Calculated properties

1. near-interfacial H_i defect in the a-HfO2/single-layer WSe2 heterostructure, ML WSe2, d = 0.4 Å from interface 2, coordinated by 1 O for q = +1 and by 2 Hf for q = -1: HSE06+D3(BJ) (remark: one site in one model; a metastable level; its depth differs with its charge; this method missed its lab check; includes rebonding) vertical level above valence band of monolayer WSe2 (charge 0 to -1) 1.51 eV, relaxation energy after the vertical transition (charge 0 to -1) 1.42 eV, mass-weighted displacement ΔQ between the charge states (0/-1) 13.6 amu^½ Å